crystal & system & method & remark & energy of the transition state relative to the gas-phase reactant [eV] & energy of the transition state less that on the clean surface, both relative to the gas [eV] \\
\hline
the reaction Ir(CH2CHCH2)(CO)3* → Ir(CO)3* + CH2CHCH2* on Ir(111) precovered with 7.4 O per nm² & 1.61 nm² cell & optB88-vdW//rev-vdW-DF2 & the same calculation in rev-vdW-DF2 missed its lab check on clean surfaces' barriers; the barrier may be far too high, as the path may not begin at the reactant's lowest pose; a lower path, on which other bonds change too, may exist & -0.73 & 2.41 \\